Calculated properties

Within DFT (r2SCAN), ordered Zn₁.₅Hg₀.₅WO₄ (No. 1) (remark: doubtful: the cell and its end members may not have kept one structure) is found to have an energy relative to the composition-weighted average of Zn₂WO₄ and Hg₂WO₄ in their C2/c forms of -45.40 meV/atom.
Within DFT-LDA, the zinc mercury tungsten oxide ZnHgWO₄ (No. 9) is found to have an energy relative to the composition-weighted average of Zn₂WO₄ and Hg₂WO₄ in their C2/c forms of -98.45 meV/atom and a harmonic mean of the directional hole effective masses of 0.498 m_0.